Calculated properties

aluminum monotelluride (P6_3/mmc, no. 194) / DD-r2SCANH with spin-orbit coupling / smallest vertical gap relative to the band gap E_g, both from DD-r2SCANH 1.19 eV
dititanium nitride (Fd-3m, no. 227) / r2SCAN / ρ 4.92 g/cm3 / decomposition energy (negative if stable) 90 meV per atom / cohesive energy per atom 6.09 eV atom⁻¹ / D(E_F) 0.76 per eV per atom [experimental value: Ti2N (P42/mnm): density = 4.91 g/cm³ (X-ray density)]
NaYSnO4 (Pnma, no. 62) / r2SCAN+rVV10 / atomic volume 12 Å3/atom
Nb3W2Si3C(001) surface (C2/m, no. 12) / r2SCAN+rVV10 / surface energy 2.7 J m-2